First-principles data

When a monoclinic ZrO2(001) slab (space group #14) (5.2-Å-thick slab) is calculated with DFT-PBE, the electron affinity is 3.01 eV. As measured, ZrO2 (phase not stated) has an electron affinity of 2.07 eV. When a neutral Ba vacancy defect in cotunnite-type BaCl2 (24-atom cell, Cl-rich growth conditions) is calculated with DFT-r2SCAN, the energy of formation is 1.13 eV. When an orthorhombic TiNbGe4(110) slab (space group #22) (4.4-Å-thick slab) is calculated with DFT-PBEsol (remark: doubtful: it includes the strain energy of another functional's geometry), the surface energy σ is 1.83 J/m². We ran PBE+D3(BJ) on a two-dimensional structure of orthorhombic LuLaTe6 (space group #38) (N = 2 layers) (remark: doubtful) and found that its vacuum work function is 4.85 eV. We ran PBE+D2 on a trigonal ordered AlP0.5As0.5(11-20) slab (space group #156) (9.9-Å-thick slab) (remark: doubtful: it includes the strain energy of another functional's geometry) and found that its surface energy σ is 0.87 J/m². When a rhombohedral AgAl(10-10) slab (space group #166) (6.7-Å-thick slab) is calculated with DFT-PBEsol, the surface energy σ is 0.97 J/m². When monoclinic TiSiO4 (space group #3) is calculated with DFT-PBE (remark: doubtful), the orientationally averaged effective hole mass (harmonic average) is 2.320 m_0. When a neutral Ga vacancy in YScGaN3 (space group P3m1) (under -3% of biaxial strain in the (0001) plane, 24-atom cell) is calculated with DFT-PBE, the mean outward displacement of first-shell atoms from the defect site is 0.117 Å and the maximum displacement of a host atom from its unrelaxed position is 0.141 Å.